* Hf$_{4}$Bi$_{2}$SbP (P$\bar{3}$m1), Ga$_{\mathrm{Sb}}$ defect, substituted fraction x = 1/4: PBEsol density of states N(E) averaged over approximately E$_{F}$ ± 0.4 eV 0.414 states/eV per atom
* L12 TiPd$_{3}$: OFR2 density of states N(E) averaged over approximately E$_{F}$ ± 0.4 eV 0.800 states/eV per atom
* cesium zinc silicide Cs$_{2}$ZnSi (Cmcm), (0 1 0) surface plane, film 15.5 angstroms in thickness: r2SCAN specific surface energy 0.4 J/m^2
* calcium rhodium fluoride Ca$_{2}$RhF$_{8}$ (C2/m): HSE06 net magnetization 0.1 μB/atom
* Fe-Ru-Co-Ni compound Fe$_{3}$Ru$_{5}$Co$_{2}$Ni$_{4}$ (Amm2): BEEF-vdW (remark: doubtful: it includes the strain energy of another functional's geometry) formation energy from the elements 0.1 eV per atom
* lead zirconium fluoride PbZrF$_{6}$ (Cmme), (1 1 0) surface plane, film 12.5 angstroms in thickness: r2SCAN+rVV10 specific surface energy 0.5 J/m^2
* InAlPSb(11$\bar{2}$0) slab (P3m1), film 8.5 angstroms in thickness: HSE06 computed minimum direct band gap 1.865 eV
* Hf$_{4}$C$_{3}$N(1 1 0) slab (P4/mmm), film 11.4 angstroms in thickness: PET-MAD-S 1.6 (machine-learned potential) specific surface energy 1.7 J/m^2